When LiSrCuF6 (space group P312) (+2.25% strain applied along the [1-100] axis) is calculated with HSE06, the mean transverse strain ε_trans is -0.742 %.
We ran r²SCAN on Ga3AlSb3As (space group Cm) and found that its formation energy from the elements is -0.29 eV/atom.
When GaBP2 (space group P-4m2) (+0.8% strain applied along the [100] axis) is calculated with PBEsol, the atomic volume is 15.5 Å3/atom.
When La3FeBi (space group R3m) ((0001)-plane biaxial strain: -2%) is calculated with HSE06, the atomic volume is 28.4 Å3/atom.